First-principles data

Within r2SCAN, a boron interstitial (B_i) in LaPt3 [Pm-3m, no. 221] is found to have a binding energy of one added B atom of 2.12 eV, a volume that one added B atom takes up of 7.8 Å³ and a change of the cell's net moment with one B atom added of 0.00 μB.